Simulation summary

Within CCSD(T)//ωB97X-D3(BJ), gaseous ZnMe(SiH3) (name: methyl(silyl)zinc) (remark: not checked against measurements) is found to have a vertical ionisation energy (VIE) of 9.15 eV and an IP_ad of 8.64 eV.
(O₂)_i in amorphous In–Ga–Zn–O (In:Ga:Zn = 1:1:2) (at the edge of a void, where it stays an S = 1 O₂ molecule at net charge 0, neither O attached to a metal atom) was studied in HSE06 (relaxed in HSE06) (remark: a learned potential made the glass; not checked against measurements, and a related check on crystals missed; one site in one model), where its defect correlation energy U_eff equals 0.00 eV.
Within scalar-relativistic r2SCAN, a free pair of neutral sulfur and potassium atoms (lowest state found, φ defined by V(r) = (Z_1Z_2e²/4πε_0r)φ(r)) (remark: not checked against measurements) is found to have a V(r)/[Z₁Z₂e²/(4πε₀r)] at a separation of 1 Å of 0.0190, a V(r)/[Z₁Z₂e²/(4πε₀r)] at a separation of 1.1 Å of 0.0133, a V(r)/[Z₁Z₂e²/(4πε₀r)] at a separation of 1.2 Å of 0.00941, a V(r)/[Z₁Z₂e²/(4πε₀r)] at a separation of 1.3 Å of 0.00676, a V(r)/[Z₁Z₂e²/(4πε₀r)] at a separation of 1.4 Å of 0.00497 and a V(r)/[Z₁Z₂e²/(4πε₀r)] at a separation of 1.5 Å of 0.00361.
the gas-phase dissociative electron attachment e⁻ + CF3CH=CHCF3 → CF3CHCH + CF3⁻ (parent molecule: (E)-1,1,1,4,4,4-hexafluoro-2-butene) was studied in CCSD(T)//ωB97X-D3(BJ) (remark: not checked against measurements), where its reaction threshold energy from thermochemistry at 0 K equals 2.91 eV.